First-principles data

DFT-r2SCAN gives PbMg₂CdZn₂Se₆ in No. 8 a cell volume per atom of 26 Å³ per atom. DFT (LDA) gives Au₄AgIn in No. 12 (+0.8% strain applied along the [001] axis) a density of states within about 0.2 eV of the Fermi energy of 0.305 states/eV per atom, a strain energy E_s of 0.299 meV per atom and a stress along the uniaxial loading direction (positive for tension) of 0.096 GPa. DFT-PBEsol gives MgZn₄SSe₄ in No. 160 (pressure: 1.5 GPa) a static dielectric constant ε_0 of 9. DD-r²SCANH gives SnC in No. 136 a theoretical min. direct gap of 1.965 eV.